Calculated properties

Task: estimate the r2SCAN+rVV10 result for the reaction SiH3CH3(g) → SiH2CH3* + H* (dissociative adsorption; SiH2CH3 goes to the Sn atom and H to the Ge atom) at neighbouring atoms of two dimers in one row (bare Ge and bare Sn) on clean Ge(001)-(2×1) (surface cell area 2.56 nm²).
Answer: new Si-Sn bond length in the product 2.58 Å and new H-Ge bond length in the product 1.55 Å